DFT results

At the r2SCAN+rVV10 level, the band of the antisymmetric Hf-O stretch of O bonded to four Hf (mixed with the symmetric Hf-O stretch of OH bonded to two Hf; Hf-O stretch of O bonded to C and Hf; one mode per cell) at the reacting site after the step O-H* + Hf(OMe)4 → O-Hf(OMe)3* + MeOH on (-111) facet of monoclinic HfO2 hydroxylated to 2.3 terminal and 2.3 bridging OH sites per nm² (lateral cell size 1.3 nm²) (remark: such values missed their lab check in r2SCAN+rVV10; the product may have lower forms; less sure, as it couples to atoms that were held) shows an ω_harm of 469 cm^-1 and a harmonic freq. (deuterated, H → D) of 452 cm^-1.
At the PBEsol at r2SCAN's lattice level, F_C–O_i in 4H-CSi (4H polytype, charge 0, Cs symmetry, local vibrational mode: the only one, an asymmetric Si-O-Si stretch) (remark: may lie within the host's longitudinal optical band) shows an ω_harm (96-site cell, 1 k-point) of 980 cm^-1.
According to r2SCAN, P_Si–F_i in zincblende Si0.5Ge0.5 (an ordered alloy, charge 0, Cs symmetry, local vibrational mode: the highest of 7, mostly of atoms other than the defect's F and P) has a harmonic vibrational wavenumber of 427 cm^-1, an ω_harm (64-site cell, 1 k-point) of 430 cm^-1 and a wavenumber ν̃ in the harmonic approximation (Si-30 replacing one Si-28 atom 1.83 Å away from the defect's F) of 420 cm^-1.
At the rev-vdW-DF2 level, the band of the Si-N stretch of NH2 bonded to Si (mixed with the motion of the slab's own bonds; 5 modes per cell) at the reacting site before the step N-H* + Hf(NEtMe)4 → N-Hf(NEtMe)3* + HNEtMe on β-Si3N4(0001) with 6.0 NH2/nm² and 6.0 NH/nm² (lateral cell size 1.5 nm²) (remark: such values missed their lab check in r2SCAN+rVV10) shows a harmonic band position averaged over modes with intensities as weights of 809 cm^-1.
According to rev-vdW-DF2, the band of the C-C stretch of CH bonded to two C (mixed with the bend of CH bonded to two C; the 3rd highest in wavenumber of 4 such; one mode per cell) at the reacting site after the step Si-H* + SiPh(OMe)3 → Si-SiPh(OMe)2* + MeOH on dimerized Si(100) slab (2×1 reconstruction, one terminal H per dimer atom) (lateral cell size 1.2 nm²) (remark: the product may have lower forms) has an ω_harm of 1294 cm^-1.
At the rev-vdW-DF2 level, the band of the symmetric N-C stretch of CH3 bonded to N (mixed with the rock of CH3 bonded to N; Si-N stretch of N bonded to two C and Si; the higher in wavenumber of 2 such; one mode per cell) at the reacting site after the step O-SiMe3* + SiH(NMe2)3 → O-SiH(NMe2)2* + SiMe3(NMe2) (earlier: SiMe3(NMe2) binds at O-H and loses NMe2 as HNMe2) on SiO2(101) (α-cristobalite, 4.9 single silanols/nm²) (lateral cell size 1.6 nm²) (remark: such values missed their lab check in r2SCAN+rVV10; the product may have lower forms) shows an ω_harm of 990 cm^-1.
At the r2SCAN+rVV10 level, the band of the bend of OH bonded to In and Zn (the higher in wavenumber of 2 such; one mode per cell) at the reacting site before the step O-H* + O-SiH2(NHtBu)* → (O)2SiH2* + tBuNH2 (earlier: SiH2(NHtBu)2 binds at O-H and loses NHtBu as tBuNH2) on amorphous InGaZnO4 with a surface OH density of 6.9 nm⁻² (lateral cell size 1.2 nm²) (remark: such values missed their lab check in r2SCAN+rVV10; one small patch, and a learned potential made the glass) shows an ω_harm of 879 cm^-1 and a harmonic freq. (deuterated, H → D) of 647 cm^-1.
According to r2SCAN+rVV10, the band of the antisymmetric C-H stretch of CH3 bonded to N (the highest in wavenumber of 3 such; 9 modes per cell) at the reacting site after the step Hf(NMe2)4 → Hf(NMe2)3* + NMe2* on Ru(0001) surface with a (2×2) overlayer of O in hcp hollows at 0.25 ML coverage (lateral cell size 1.0 nm²) (remark: such values missed their lab check in r2SCAN+rVV10; the product may have lower forms) has a harmonic band position averaged over modes with intensities as weights of 3059 cm^-1, a 0→1 transition wavenumber (Morse oscillator estimate) of 2927 cm^-1 and a harmonic freq. (deuterated, H → D) of 2264 cm^-1.